Calculated properties

With r²SCAN+rVV10, we obtain for polar orthorhombic (Pca21) HfO2 with Ni on 3.12% of the cation sites and compensating vacancies on 1.56% of the O sites (stress-free, one quasi-random Hf31NiO63 cell) (remark: not checked against measurements) a lattice parameter a of 5.228 Å, a b lattice parameter of 5.014 Å and a c-axis length of 5.055 Å.